Calculated properties

- rhombohedral ordered CdS₀.₅Te₀.₅ (space group R3m, rhombohedral): PET-OMat-S (machine-learned potential) lowest optical phonon at the zone centre (negative if imaginary) 28.81 cm⁻¹
- CdHgSe2 (space group P-4m2), -0.5% biaxial strain in the (001) plane: SevenNet-l3i5+D3(BJ) (machine-learned potential) lowest optical phonon at the zone centre (negative if imaginary) 22.64 cm⁻¹
- HfSiO4 (space group P2): GGA-PBEsol lowest optical phonon at the zone centre (negative if imaginary) 46.97 cm⁻¹, mean electronic relative permittivity 2.948, long-wavelength refractive index (mean over directions) 1.717 [measured: HfSiO4 (phase not stated): electronic permittivity = 3.8]
- PbAl2TiO6 (space group I-42m): SevenNet-l3i5 (machine-learned potential) lowest optical phonon at the zone centre (negative if imaginary) -269.2 cm⁻¹
- Sc2InGaO6 (space group P-3m1): MACE-MPA-0+D3(BJ) (machine-learned potential) lowest optical phonon at the zone centre (negative if imaginary) 46.33 cm⁻¹
- Ca3CTe (space group Pm-3m): rSCAN lowest optical phonon at the zone centre (negative if imaginary) 71.40 cm⁻¹
- trigonal NiZnSn₂ (space group P-3m1, trigonal): r²SCAN lowest optical phonon at the zone centre (negative if imaginary) 116.8 cm⁻¹
- WSeTe, free-standing 2D crystal: PET-OMat-S (machine-learned potential) lowest optical phonon at the zone centre (negative if imaginary) 77.67 cm⁻¹
- rhombohedral Li₄PtPdF₁₂ (space group R-3m, rhombohedral): PET-MAD-S 1.6 (machine-learned potential) lowest optical phonon at the zone centre (negative if imaginary) -142.0 cm⁻¹
- SiGe (space group Ama2), -0.8% uniaxial strain along [100]: PET-MAD-S 1.6 (machine-learned potential) lowest optical phonon at the zone centre (negative if imaginary) 76.00 cm⁻¹
- hexagonal InTe (space group P6₃/mmc, hexagonal), [11-20] axis strained uniaxially by +0.8%: LDA lowest optical phonon at the zone centre (negative if imaginary) 18.94 cm⁻¹
- monoclinic NiWO₄, [100] axis strained uniaxially by +1%: SevenNet-l3i5 (machine-learned potential) (remark: not the ground state) lowest optical phonon at the zone centre (negative if imaginary) 93.72 cm⁻¹
- rhombohedral Mn₂CoNiSb₂ (space group R3m, rhombohedral): MACE-MPA-0 (machine-learned potential) lowest optical phonon at the zone centre (negative if imaginary) 90.04 cm⁻¹
- rhombohedral CdHgSSe (space group R3m, rhombohedral): Stillinger-Weber (force field) lowest optical phonon at the zone centre (negative if imaginary) 64.78 cm⁻¹
- wurtzite AlN (space group P63mc), +1.6% uniaxial strain along [0001]: r²SCAN lowest optical phonon at the zone centre (negative if imaginary) 246.6 cm⁻¹
- In2GaAlO6 (space group R3): MACE-MPA-0+D3(BJ) (machine-learned potential) lowest optical phonon at the zone centre (negative if imaginary) 136.8 cm⁻¹
- tetragonal Ba₄Zr₃SnO₁₂ (space group P4/mmm, tetragonal): MACE-MPA-0 (machine-learned potential) lowest optical phonon at the zone centre (negative if imaginary) 55.94 cm⁻¹
- beta-LiAlH₄: GGA-PBEsol lowest optical phonon at the zone centre (negative if imaginary) 142.7 cm⁻¹
- monoclinic LuB₃O₆ (space group C2, monoclinic): MACE-MPA-0 (machine-learned potential) lowest optical phonon at the zone centre (negative if imaginary) 119.3 cm⁻¹
- L12 Fe₃Pt (space group Pm-3m, cubic), at 9 GPa: GGA-PBE lowest optical phonon at the zone centre (negative if imaginary) 143.3 cm⁻¹
- tetragonal Sc₂InN₃ (space group I4/mmm, tetragonal), ε = -2.25% along [001], all other strain components zero: GGA-PBE lowest optical phonon at the zone centre (negative if imaginary) 132.1 cm⁻¹
- Mn4N (space group P-43m): PET-OMat-S (machine-learned potential) lowest optical phonon at the zone centre (negative if imaginary) 120.5 cm⁻¹
- tetragonal CsMn₂B₂ (space group I4/mmm, tetragonal): MACE-MPA-0 (machine-learned potential) lowest optical phonon at the zone centre (negative if imaginary) 37.99 cm⁻¹
- NbBi (space group I41md): LDA lowest optical phonon at the zone centre (negative if imaginary) 87.31 cm⁻¹